First-principles data

## VNi2 [Cmcm]
hybrid DFT (HSE06) results
net magnetization: 0.44 Bohr magnetons per atom

## AgNi2AlO4 [I-42m]
DFT (r2SCAN) results
net magnetization: 0.50 Bohr magnetons per atom

## V3GaO8 [Cm], uniaxially strained by -1.2% along [010]
DFT (PBEsol) results
net magnetization: 0.17 Bohr magnetons per atom

## WRuCoNi [Pmmm], biaxially strained by +3% in the (001) plane
DFT (PBEsol) results
net magnetization: 0.14 Bohr magnetons per atom

## GeCu2O4 [C2/c], uniaxially strained by +2.4% along [100]
DFT (PBEsol) results
net magnetization: 0.00 Bohr magnetons per atom

## Hf2VS3Se3 [P3m1], keeping the Hf2SnS3Se3 lattice
rVV10 results
net magnetization: 0.12 Bohr magnetons per atom

## Ti4Co2Al5Ga [I4/mmm]
DFT (r2SCAN) results
net magnetization: 0.14 Bohr magnetons per atom

## HfTi2Au9 [P-3m1]
optB88-vdW results
net magnetization: 0.32 Bohr magnetons per atom

## V2MnFe [Fm-3m]
DFT (r2SCAN) results
remark: doubtful
net magnetization: 0.25 Bohr magnetons per atom

## MgY2Cu [P4mm], on the lattice of MgY2Ag
DFT (r2SCAN) results
remark: doubtful: two programs disagree under PBEsol
net magnetization: 0.35 Bohr magnetons per atom

## VFeF6 [R-3], +2% biaxial strain in the (0001) plane
DFT (PBEsol) results
net magnetization: 0.38 Bohr magnetons per atom

## LiSmS2 [R-3m], +2.25% shear strain between [0001] and [11-20]
HISS results
net magnetization: 1.25 Bohr magnetons per atom

## Er2Ni2Al [Immm]
hybrid DFT (HSE06) results
net magnetization: 1.21 Bohr magnetons per atom

## Rh2Co3Ni [C2/m], uniaxially strained by +2% along [001]
PBEsol+SOC results
net magnetization: 1.13 Bohr magnetons per atom

## Dy2CN2O2 [P-3m1]
DFT (PBEsol) results
net magnetization: 1.43 Bohr magnetons per atom

## CaCrBr5Cl [P1]
r²SCANh results
net magnetization: 0.25 Bohr magnetons per atom

## YIrCoO6 [P312]
hybrid DFT (HSE06) results
remark: not the ground state
net magnetization: 0.33 Bohr magnetons per atom

## CuCrO2 [Cmcm]
DFT (LDA) results
net magnetization: 0.00 Bohr magnetons per atom

## NiCo2In3 [P4/mmm]
AM05 results
net magnetization: 0.15 Bohr magnetons per atom

## CoNi3Cu2 [P2/m]
AM05 results
net magnetization: 0.50 Bohr magnetons per atom

## VPb2Br6 [C2/m], on the lattice of VPb2I6
PBEsol+SOC results
net magnetization: 0.33 Bohr magnetons per atom

## TiZrVSe6 [R3]
rVV10 results
net magnetization: 0.13 Bohr magnetons per atom

## BaIr [R-3m], at a pressure of 6 GPa
DFT (r2SCAN) results
remark: doubtful
net magnetization: 0.00 Bohr magnetons per atom

## PdFeOTe [P4/nmm]
hybrid DFT (HSE06) results
remark: doubtful: it relaxed to a cell whose proportions differ from the given one's by over 8%
net magnetization: 1.12 Bohr magnetons per atom